When monoclinic InZnMg (C2/m) is calculated with PET-OMAD-S (machine-learned potential), the Voigt–Reuss–Hill shear modulus is 16.50 GPa, the Young's modulus E in the Hill approximation is 44.59 GPa, the polycrystalline Poisson's ratio ν (Hill average) is 0.351, the polycrystalline longitudinal sound velocity is 3.601 km s⁻¹, the aggregate shear-wave velocity VS is 1.724 km s⁻¹ and the Debye temperature from elastic wave velocities is 211.2 K.
We ran DFT-LDA on hexagonal Sb2Te (P-3m1) (+3% uniaxial strain along [11-20], other dimensions held) and found that its density of electronic states g(E) within roughly 0.2 eV on either side of the Fermi level is 0.071 states/eV per atom.
When tetragonal TiAg₄Te₄ (I-42m) is calculated with HSE06 hybrid DFT, the computed band gap is 1.6 eV.
When tetragonal Ta₂Se (P4/nmm) is calculated with r2SCAN+D3(BJ), the density of electronic states g(E) within roughly 0.2 eV on either side of the Fermi level is 0.590 states/eV per atom.
We ran PET-OMAD-S (machine-learned potential) on orthorhombic Hg₃Cd₂S₃Se₂ (Imm2) and found that its mean atomic volume is 26 Å³ per atom.
We ran MS2 on NaInAsH (P63mc) and found that its computed band gap is 1.2 eV.
We ran DFT (PBEsol) on hexagonal HfScN (P-6m2) (at 10 GPa) and found that its mean atomic volume is 14 Å³ per atom.
When trigonal WHfSi₂C₄ (P3m1) (ordered, space group P3m1, 40% unlike pairs) is calculated with LAK, the computed band gap is 0.0 eV.
When cubic Mo₃Sb (Pm-3n) (ε_biax = +2% in the (001) plane) is calculated with MS-B86bl, the density of electronic states g(E) within roughly 0.2 eV on either side of the Fermi level is 0.707 states/eV per atom.
We ran rev-vdW-DF2 on trigonal Mo₃TiS₂Te₆ (P3m1) (at 3 GPa) and found that its density of electronic states g(E) within roughly 0.4 eV on either side of the Fermi level is 0.390 states/eV per atom.
We ran LDA+U on rhombohedral ZrMnY₂S₆ (R3) (++− spin pattern) and found that its net spin moment is 0.2 μB per atom.
When rhombohedral TlYSe₂ (R-3m) is calculated with r2SCAN meta-GGA, the Voigt–Reuss–Hill shear modulus is 25.43 GPa, the Young's modulus E in the Hill approximation is 63.83 GPa, the stiffness matrix element C11 is 80.00 GPa, the stiffness matrix element C12 is 22.78 GPa and the stiffness matrix element C13 is 27.87 GPa.